According to r2SCAN meta-GGA, ε-Ti₂N (space group P4₂/mnm) (remark: not checked against measurements) has a total Fermi surface area, summed over both spins of 23.7 Å⁻², an average Fermi velocity of 4.10 ×10⁵ m/s and an electronic density of states at the Fermi energy, N(E_F) of 0.453 states/(eV atom).
According to G₀W₀@r2SCAN + r2SCAN relaxation energies, a substitutional arsenic impurity at the oxygen site in MgAl₂O₄ spinel (remark: the host's gap may be too narrow; not converged with the cell's size; not checked against measurements) has a (0/−1) thermodynamic transition level above the valence band edge of 5.12 eV.